DFT results

Task: estimate the GGA-PBE result for AlAuY (No. 216).
Answer: electronic density of states near the Fermi level (within about 0.2 eV) 1.445 states/eV per atom and Fermi velocity averaged over the Fermi surface 2.044 10⁵ m/s

Q: What does GGA-PBEsol give for CoNiCu (I4mm) (-1% uniaxial strain along [110])?
A: The electronic density of states near the Fermi level (within about 0.2 eV) is 0.866 states/eV per atom, the Fermi velocity averaged over the Fermi surface is 3.285 10⁵ m/s, the spin polarisation of the electronic states near the Fermi level is -63.00 %, the highest spin moment of any atom is 1.663 μ_B, the E(ε) − E(0) is 0.503 meV per atom and the applied uniaxial stress (σ > 0 for tension) is -1.484 GPa.

Q: What does SCAN give for rock-salt NbC (Fm-3m)?
A: The electronic density of states near the Fermi level (within about 0.2 eV) is 0.351 states/eV per atom and the Fermi velocity averaged over the Fermi surface is 8.506 10⁵ m/s.

Q: What does DFT-LDA give for Hg₂Hf (No. 227)?
A: The electronic density of states near the Fermi level (within about 0.2 eV) is 1.114 states/eV per atom.

Q: What does TPSS give for NbTaN₂ (No. 187) (+4.5% uniaxial strain along [11-20])?
A: The electronic density of states near the Fermi level (within about 0.2 eV) is 0.069 states/eV per atom.

Q: What does r2SCAN meta-GGA give for YAsSe₂Te₂ (No. 187) (remark: doubtful)?
A: The electronic density of states near the Fermi level (within about 0.2 eV) is 0.605 states/eV per atom.

Q: What does GGA-PBE give for TaMnGe4 (C2/m)?
A: The electronic density of states near the Fermi level (within about 0.2 eV) is 0.399 states/eV per atom, the spin polarisation of the electronic states near the Fermi level is 10.55 % and the highest spin moment of any atom is 1.484 μ_B.

Task: estimate the r2SCAN meta-GGA result for V₂CP MAX phase.
Answer: electronic density of states near the Fermi level (within about 0.2 eV) 0.414 states/eV per atom

Q: What does DFT-LDA give for tetragonal YC₂ (No. 139)?
A: The electronic density of states near the Fermi level (within about 0.2 eV) is 0.260 states/eV per atom and the Fermi velocity averaged over the Fermi surface is 9.460 10⁵ m/s.

Q: What does GGA-PBEsol give for HfTi4C2N3 (R3m) (+0.5% biaxial strain in the (0001) plane)?
A: The electronic density of states near the Fermi level (within about 0.2 eV) is 0.285 states/eV per atom, the E(ε) − E(0) is 0.876 meV per atom and the mean in-plane stress σ_∥ (positive = tensile) is 2.917 GPa.

Task: estimate the PBE+SOC result for PtSrSb (No. 187) (+0.75% biaxial strain in the (0001) plane).
Answer: electronic density of states near the Fermi level (within about 0.2 eV) 0.492 states/eV per atom and Fermi velocity averaged over the Fermi surface 5.878 10⁵ m/s

Q: What does r2SCAN meta-GGA give for NbRu₂N₃ (No. 164) (remark: doubtful)?
A: The electronic density of states near the Fermi level (within about 0.2 eV) is 0.220 states/eV per atom.